Calculated properties

* the gas-phase dissociative ionization e⁻ + AlMe(iPr) → Al(iPr) + CH3⁺ + 2 e⁻: B2GP-PLYP-D3(BJ)//ωB97X-D3(BJ) (remark: not checked against measurements) 0 K thermochemical threshold energy 11.64 eV
* amorphous indium-zinc oxide (1:1 In:Zn), O atom (bonded to 1 In and 3 Zn; 2.84 Å from the defect) at an O vacancy holding one H (charge -1; as H on metal; the missing O was bonded to 1 In and 3 Zn; nearest metals Zn at 1.8 Å, Zn at 2.1 Å, In at 2.2 Å, Zn at 2.4 Å and Zn at 3.3 Å): HSE06 on r2SCAN geometries (remark: such values missed their lab check; a learned potential made the glass; it may ionize in a larger cell; metals trap two of the electrons, and in HSE06 such forms are almost never as stable as charge +1; the sign means little, as η is near 1) ¹⁷O quadrupole coupling constant (C_Q) -1.72 MHz
* gaseous IrMeCl3, name: trichloro(methyl)iridium: ωB97X-D3(BJ) lowest Hirshfeld spin population on a single Cl atom 0.08, highest Hirshfeld spin population among the chlorine atoms 0.13
* clean NiAl(110), surface Ni atom (bonded to H, 6 Al and 4 Ni; 0.2 Å below the adsorbate-free surface's top heavy atom; one of 3 alike) beside reacted trisilylamine (split into H7NSi3 (on Al and Ni) and 2 × H (on Ni)), coverage 1.08 per nm²: r2SCAN+rVV10 (remark: other products may be lower) d_Ni-H 1.70 Å, shortest Ni–Al bond 2.38 Å, longest Ni-Al bond distance 2.52 Å, minimum Ni–Ni bond length 2.75 Å, largest bond length d(Ni–Ni) 2.92 Å